First-principles data

Compound & Case & Theory & Remark & Bader charge of Zn (ground state) [e] & Bader charge of Zn (with the core hole, counting its charge) [e] \\
\hline
amorphous InGaZnO4 with 6.9 OH per nm² & surface Zn atom (bonded to 5 O; 3.2 Å below the adsorbate-free surface's top heavy atom) beside the adsorbed product of the step O-H* + O-AlMeCl* → (O)2AlCl* + CH4 (earlier: AlMe2Cl monomer binds at O-H and loses Me as CH4), coverage 0.86 per nm² & r²SCAN on r²SCAN+rVV10 geometries & one small patch, and a learned potential made the glass; the surface is metastable, as it has a lower form; the product may have lower forms & 1.36 & 1.95 \\